compound	system	functional	remark	result
hydroxylated β-Ga2O3(010), with 5.8 terminal OH and 5.8 bridging OH per nm²	surface O atom (bonded to H and Ga, and to Ga of the adsorbate; donating an H bond to O; 0.5 Å below the adsorbate-free surface's top heavy atom; one of 2 alike) beside the adsorbed product of the step O-H* + O-GaMe2* → (O)2GaMe* + CH4 (earlier: GaMe3 binds at O-H and loses Me as CH4), coverage 0.73 per nm²	HSE06 ΔSCF on r2SCAN+rVV10 geometries	its lab check passed, but had no case like this; the product may have lower forms	binding energy E_b of the oxygen 1s level with respect to the vacuum level of the surface without adsorbates (calibrated to one measured line) 536.42 eV; O 1s core-level shift with respect to the substrate line 0.67 eV
clean, symmetrically dimerized (2×1) diamond(100) surface	O atom (in CH3O; bonded to C, and to C of the surface) of reacted MeOH (split into CH3O (on C) and H (on C)), coverage 0.99 per nm²	r2SCAN ΔSCF on r2SCAN+rVV10 geometries	other products may be lower	binding energy E_b of the oxygen 1s level with respect to the vacuum level of the surface without adsorbates (calibrated to one measured line) 538.11 eV
amorphous Si₂N₂O terminated with 1.7 NH₂, 3.4 OH and 3.4 NH per nm²	O atom (bonded to C, and to Si of the surface; accepting an H bond from O) of intact adsorbed acetone, coverage 0.85 per nm²	PBEsol ΔSCF on r2SCAN+rVV10 geometries	its lab check passed, but had no case like this; one small patch, and a learned potential made the glass; the surface is metastable, as it has a lower form	binding energy E_b of the oxygen 1s level with respect to the vacuum level of the surface without adsorbates (calibrated to one measured line) 536.92 eV; O 1s core-level shift with respect to the substrate line 0.57 eV
OH/H₂O-terminated GaN(0001) (3:1, one adsorbate on each top Ga atom)	surface O atom (bonded to H and Ga; accepting an H bond from N, donating an H bond to O; level with the adsorbate-free surface's top heavy atom) beside reacted aniline (turned into C6H8N (with H from the slab, with no bond to the surface)), coverage 0.95 per nm²	PBEsol ΔSCF on r2SCAN+rVV10 geometries	its lab check passed, but had no case like this; the slab has an unscreened polarization field; the surface is metastable, as it has a lower form; the slab's own field lowers the top's lines by roughly 0.2 eV against the substrate's; other products may be lower	binding energy E_b of the oxygen 1s level with respect to the vacuum level of the surface without adsorbates (calibrated to one measured line) 535.98 eV
hydroxylated (1̄11) face of monoclinic-phase HfO₂ bearing 2.3 terminal and 2.3 bridging OH groups per square nanometer	surface O atom (bonded to 3 Hf, and to Mo of the adsorbate; 1.2 Å below the adsorbate-free surface's top heavy atom) beside intact adsorbed Mo(NtBu)2(NMe2)2, coverage 0.57 per nm²	HSE06 ΔSCF on r2SCAN+rVV10 geometries	its lab check passed, but had no case like this	binding energy E_b of the oxygen 1s level with respect to the vacuum level of the surface without adsorbates (calibrated to one measured line) 534.70 eV; O 1s core-level shift with respect to the substrate line -0.50 eV
hydroxyl-covered m-ZrO₂(1̄11) with terminal OH at 2.3/nm², bridging OH at 2.3/nm² and H₂O at 2.3/nm²	surface O atom (bonded to H and Zr, and to Zn of the adsorbate; level with the adsorbate-free surface's top heavy atom) beside the adsorbed product of the step O-H* + ZnEt2 → O-ZnEt* + C2H6, coverage 0.75 per nm²	r2SCAN ΔSCF on r2SCAN+rVV10 geometries	its lab check passed, but had no case like this; the product may have lower forms	binding energy E_b of the oxygen 1s level with respect to the vacuum level of the surface without adsorbates (calibrated to one measured line) 535.91 eV; O 1s core-level shift with respect to the substrate line 1.40 eV; O 1s initial-state shift vs. the substrate line 0.11 eV; final-state component of the O 1s CLS (referenced to the substrate line) 1.29 eV
hydroxylated hexagonal La2O3(0001), with 10.0 OH per nm²	surface O atom (bonded to 2 La, and to Ta of the adsorbate; level with the adsorbate-free surface's top heavy atom) beside the adsorbed product of the step O-Ta(NMe2)4* + H2O → O-Ta(NMe2)3(OH)* + HNMe2 (earlier: Ta(NMe2)5 binds at O-H and loses NMe2 as HNMe2), coverage 0.83 per nm²	HSE06 ΔSCF on r2SCAN+rVV10 geometries	its lab check passed, but had no case like this; one of several forms of this termination; the surface is metastable, as it has a lower form; the product may have lower forms; a little less sure, as it converged slowly	binding energy E_b of the oxygen 1s level with respect to the vacuum level of the surface without adsorbates (calibrated to one measured line) 532.75 eV
wurtzite ZnO(101̄0) bearing 11.9 F per nm² after fluorination	surface O atom (bonded to 3 Zn, and to Xe of the adsorbate; 1.4 Å below the adsorbate-free surface's top heavy atom) beside reacted XeF2 (split into FXe (on O) and F (on Zn)), coverage 0.75 per nm²	PBEsol ΔSCF on r2SCAN+rVV10 geometries	its lab check passed, but had no case like this; the surface is metastable, as it has a lower form; other products may be lower	binding energy E_b of the oxygen 1s level with respect to the vacuum level of the surface without adsorbates (calibrated to one measured line) 537.54 eV; O 1s core-level shift with respect to the substrate line 0.35 eV
Mo(110) with half a monolayer of O adsorbed at three-fold hollows in a (2×1) pattern	surface O atom (bonded to 3 Mo, and to Mo of the adsorbate; 0.1 Å above the adsorbate-free surface's top heavy atom) beside the adsorbed product of the step MoO2Cl2 → MoO2Cl* + Cl*, coverage 0.89 per nm²	r2SCAN ΔSCF on r2SCAN+rVV10 geometries	its lab check passed, but had no case like this; the product may have lower forms	O 1s binding energy (referenced to the Fermi level, calibrated to one measured line) 530.87 eV
clean CoSi₂(111) surface with Si–Co–Si trilayer termination	O atom (bonded to C and Ti) of intact adsorbed Ti(OMe)4, coverage 0.91 per nm²	RPBE ΔSCF on r2SCAN+rVV10 geometries	its lab check passed, but had no case like this; the hole is probably overscreened in this small cell	O 1s binding energy (referenced to the Fermi level, calibrated to one measured line) 531.52 eV
bare AlN(10-10)	O atom (bonded to C, and to Al of the surface; O-C 1.21 Å, O-surface Al 1.87 Å; one of 2 alike) of intact adsorbed Mo(CO)6, coverage 1.08 per nm²	HSE06 ΔSCF on r2SCAN+rVV10 geometries	its lab check passed, but had no case like this; a bond of the surface opens	binding energy E_b of the oxygen 1s level with respect to the vacuum level of the surface without adsorbates (calibrated to one measured line) 537.98 eV
α-cristobalite SiO₂(101) surface with 4.9 single silanol groups per nm²	O atom (in Cl2H2O2W; bonded to H and W; accepting an H bond from O; one of 2 alike) of the adsorbed product of the step O-WCl3(OH)* + H2O → O-WCl2(OH)2* + HCl (earlier: WCl5 binds at O-H and loses Cl as HCl, then H2O replaces the grafted group's Cl with OH, releasing HCl), coverage 0.61 per nm²	PBEsol ΔSCF on r2SCAN+rVV10 geometries	its lab check passed, but had no case like this; the product may have lower forms	binding energy E_b of the oxygen 1s level with respect to the vacuum level of the surface without adsorbates (calibrated to one measured line) 537.87 eV; O 1s core-level shift with respect to the substrate line -0.07 eV
bare anatase TiO2(101)	surface O atom (bonded to 2 Ti, and to Ti of the adsorbate; level with the adsorbate-free surface's top heavy atom; one of 2 alike) beside intact adsorbed TiCl4, coverage 0.86 per nm²	r2SCAN ΔSCF on r2SCAN+rVV10 geometries	its lab check passed, but had no case like this	binding energy E_b of the oxygen 1s level with respect to the vacuum level of the surface without adsorbates (calibrated to one measured line) 535.75 eV; O 1s core-level shift with respect to the substrate line 0.17 eV; O 1s initial-state shift vs. the substrate line 0.12 eV; final-state component of the O 1s CLS (referenced to the substrate line) 0.05 eV
a-Ta₂O₅ (4.7 OH/nm²)	surface O atom (bonded to H and Ta, and to Ti of the adsorbate; donating an H bond to O; 1.1 Å below the adsorbate-free surface's top heavy atom) beside the adsorbed product of the step O-H* + Ti(OiPr)4 → O-Ti(OiPr)3* + iPrOH, coverage 0.79 per nm²	HSE06 ΔSCF on r2SCAN+rVV10 geometries	its lab check passed, but had no case like this; one small patch, and a learned potential made the glass; the surface is metastable, as it has a lower form; the product may have lower forms	binding energy E_b of the oxygen 1s level with respect to the vacuum level of the surface without adsorbates (calibrated to one measured line) 536.04 eV; O 1s core-level shift with respect to the substrate line 0.72 eV
bare In0.5Ga0.5As(110)	O atom (bonded to H and C; donating an H bond to O) of intact adsorbed hexafluoroacetylacetone (enol), coverage 0.69 per nm²	HSE06 ΔSCF on r2SCAN+rVV10 geometries	its lab check passed, but had no case like this; the alloy is an ordered stand-in	binding energy E_b of the oxygen 1s level with respect to the vacuum level of the surface without adsorbates (calibrated to one measured line) 537.28 eV
a-InGaZnO₄ (6.9 OH/nm²)	surface O atom (bonded to Zn and Ga, and to Ta of the adsorbate; 0.6 Å below the adsorbate-free surface's top heavy atom) beside the adsorbed product of the step O-Ta(NMe2)4* + H2O → O-Ta(NMe2)3(OH)* + HNMe2 (earlier: Ta(NMe2)5 binds at O-H and loses NMe2 as HNMe2), coverage 0.86 per nm²	HSE06 ΔSCF on r2SCAN+rVV10 geometries	its lab check passed, but had no case like this; one small patch, and a learned potential made the glass; the surface is metastable, as it has a lower form; the product may have lower forms	binding energy E_b of the oxygen 1s level with respect to the vacuum level of the surface without adsorbates (calibrated to one measured line) 534.85 eV; O 1s core-level shift with respect to the substrate line 0.31 eV
adsorbate-free Pd (111) facet	O atom (bonded to C, and to Pd of the surface) of intact adsorbed acetic acid, coverage 0.95 per nm²	r2SCAN ΔSCF on r2SCAN+rVV10 geometries	-	O 1s binding energy (referenced to the Fermi level, calibrated to one measured line) 531.83 eV
hydroxylated α-Al₂O₃(0001) surface with 15.3 bridging OH groups per nm²	surface O atom (bonded to H and 2 Al, and to Al of the adsorbate; donating 2 H bonds to O; level with the adsorbate-free surface's top heavy atom) beside the adsorbed product of the step O-AlMe(OiPr)* + H2O2 → O-Al(OMe)(OiPr)* + H2O (earlier: AlMe2(OiPr) monomer binds at O-H and loses Me as CH4), coverage 0.73 per nm²	r2SCAN ΔSCF on r2SCAN+rVV10 geometries	its lab check passed, but had no case like this; the product may have lower forms	binding energy E_b of the oxygen 1s level with respect to the vacuum level of the surface without adsorbates (calibrated to one measured line) 535.80 eV; O 1s core-level shift with respect to the substrate line 1.56 eV; O 1s initial-state shift vs. the substrate line 0.93 eV; final-state component of the O 1s CLS (referenced to the substrate line) 0.63 eV
adsorbate-free Co (0001) facet	O atom (in ClMoO2; bonded to Mo, and to 2 Co of the surface) of the adsorbed product of the step MoO2Cl2 → MoO2Cl* + Cl*, coverage 1.19 per nm²	r2SCAN ΔSCF on r2SCAN+rVV10 geometries	its lab check passed, but had no case like this; the product may have lower forms	O 1s binding energy (referenced to the Fermi level, calibrated to one measured line) 530.32 eV
adsorbate-free Cu (111) facet	O atom (in CO; bonded to C; one of 2 alike) of the adsorbed product of the step Co(C5H5)(CO)* → Co(C5H5)* + CO* (earlier: CoCp(CO)2 dissociates at its bond to CO), coverage 1.14 per nm²	r2SCAN ΔSCF on r2SCAN+rVV10 geometries	its lab check passed, but had no case like this; may be in another magnetic state; the product may have lower forms	O 1s binding energy (referenced to the Fermi level, calibrated to one measured line) 531.36 eV
hydroxyl-terminated bixbyite In₂O₃(111) with 3.4 bridging OH groups per square nanometer	surface O atom (bonded to 2 In, and to Si of the adsorbate; level with the adsorbate-free surface's top heavy atom) beside the adsorbed product of the step O-H* + SiH(NMe2)3 → O-SiH(NMe2)2* + HNMe2, coverage 0.56 per nm²	PBEsol ΔSCF on r2SCAN+rVV10 geometries	its lab check passed, but had no case like this; the product may have lower forms	binding energy E_b of the oxygen 1s level with respect to the vacuum level of the surface without adsorbates (calibrated to one measured line) 534.98 eV; O 1s core-level shift with respect to the substrate line 0.92 eV
bare θ-TaN(0001), ending in Ta	O atom (in C6MoO6; bonded to C, and to 2 Ta of the surface; one of 2 alike) of reacted Mo(CO)6 (split into C5MoO5 (on Ta) and CO (on Ta)), coverage 1.12 per nm²	r2SCAN ΔSCF on r2SCAN+rVV10 geometries	its lab check passed, but had no case like this; the surface is metastable, as it has a lower form; other products may be lower	O 1s binding energy (referenced to the Fermi level, calibrated to one measured line) 531.75 eV
adsorbate-free W (110) facet	O atom (in OH; bonded to H, and to 2 W of the surface; donating an H bond to O) of reacted BuPO3H2 (split into C4H10O2P (on W) and OH (on W)), coverage 0.67 per nm²	PBEsol ΔSCF on r2SCAN+rVV10 geometries	its lab check passed, but had no case like this; other products may be lower	O 1s binding energy (referenced to the Fermi level, calibrated to one measured line) 531.52 eV
O/TiN(111) (1 ML in bulk-continuation N sites, 1/3 of the O present as OH)	surface O atom (bonded to 3 Ti; 0.2 Å below the adsorbate-free surface's top heavy atom) beside the adsorbed product of the step O-H* + AlMe3 → O-AlMe2* + CH4, coverage 1.08 per nm²	PBEsol ΔSCF on r2SCAN+rVV10 geometries	its lab check passed, but had no case like this; an idealized termination; the product may have lower forms	O 1s binding energy (referenced to the Fermi level, calibrated to one measured line) 530.20 eV